Computed values

- YCuTe2 in P3m1: r²SCAN mass per unit volume 6.00 g cm⁻³, E$_{hull}$ (compound itself excluded from the hull) 29 meV atom⁻¹, atomisation energy per atom 4.20 eV/atom
- triclinic TlAgHg$_2$Si$_2$O$_2$F$_{12}$ (1 1 2) surface in P1: r²SCAN (remark: may be polar) surface energy σ 0.43 J m-2